Within DFT (PBEsol), B1 ZrC ([110]–[001] shear strain: +1.12%) is found to have an average DOS within approximately ±0.2 eV of the Fermi level of 0.153 states/eV per atom, a mean carrier speed at the Fermi energy of 5.493 10⁵ m/s, an orientationally averaged unscreened plasma frequency of 3.197 eV, an orientation-averaged ρλ product of 30.54 10⁻¹⁶ Ω m², a strain-induced change in total energy of 0.772 meV/atom and a shearing stress of 1.759 GPa.
Within PBEsol on HSE06 bands + spin-orbit coupling, tetragonal TiSiC$_{2}$ (space group P-4m2, tetragonal) (remark: doubtful) is found to have a spherically averaged electron mobility μ$_{n}$ (300 K) of 739.5 cm2/V·s, a μ$_{e}$,ab (300 K) of 458.2 cm2/V·s, an average electron mobility in the strained plane at 300 K of 880.1 cm2/V·s and an electron drift mobility at 300 K, perpendicular to the strain plane of 458.2 cm2/V·s.
trigonal Hf$_{2}$TiSi$_{3}$ (space group P-3m1, trigonal) was studied in r2SCAN meta-GGA, where its compression modulus equals 119 GPa.
rock-salt KBr (space group Fm-3m, cubic) was studied in DFT-LDA, where its CBM effective mass equals 0.36 m0. In the lab, KBr (Fm-3m) shows an electron mass of 0.7 m_e (polaron mass, low temperature, cyclotron resonance).